HSE06+D3 gives orthorhombic silicon disulfide (+2% [001] uniaxial strain) a computed direct band gap of 4.512 eV, a strain-induced change in total energy of 4.163 meV per atom and an applied uniaxial stress (σ > 0 for tension) of 2.608 GPa.

evGW@r2SCAN predicts that monoclinic ordered PbSr0.5Ca0.5Se2 in P2/m, monoclinic has a computed direct band gap of 2.364 eV.

GW (G0W0@HSE06) gives In2O2ClBr in Pmm2 (on the lattice of Tl2O2ClBr) a computed direct band gap of 4.693 eV.

HSE06 hybrid DFT predicts that InGa2AlAs4 in I-4 has a computed direct band gap of 1.499 eV, a Voigt–Reuss–Hill shear modulus of 41.65 GPa, an E_VRH of 105.5 GPa, an elastic tensor component C11 of 116.0 GPa, an elastic tensor component C12 of 58.25 GPa and an elastic tensor component C13 of 55.29 GPa.

r2SCAN+D3(BJ) predicts that rhombohedral tungsten hexachloride in R-3, rhombohedral (at 4.5 GPa) has a computed direct band gap of 1.596 eV.

HSE06 hybrid DFT predicts that rhombohedral NaCdF3 in R3c, rhombohedral (+2% [11-20] uniaxial strain) has a computed direct band gap of 5.497 eV, a median optical transition energy of 14.98 eV, a strain-induced change in total energy of 0.921 meV per atom and an applied uniaxial stress (σ > 0 for tension) of 1.144 GPa.

B3PW91 predicts that triclinic C11H13ClN2O in P-1, triclinic (+1% [100] uniaxial strain) has a computed direct band gap of 4.579 eV.

HSE06 hybrid DFT predicts that tetragonal NaFeS2 in I-42d, tetragonal has a computed direct band gap of 2.738 eV and a largest on-site spin moment of 3.760 μB.

DFT (PBEsol) gives rhombohedral Cd7STe6 in R3m, rhombohedral a computed direct band gap of 0.334 eV.

r2SCAN meta-GGA predicts that trigonal ordered Cd0.5Mg0.5Se in P3m1, trigonal (applied [11-20]–[1-100] shear of +2.4%) has a computed direct band gap of 1.748 eV.

HSEsol predicts that CaBeAsH in P3m1 (on the lattice of CaBePH) has a computed direct band gap of 2.862 eV and a harmonic average of the effective mass of holes over crystal directions of 0.385 m_0.

HSE06 hybrid DFT predicts that monoclinic Mg2AgGaSeS3 in Cm, monoclinic has a computed direct band gap of 3.103 eV.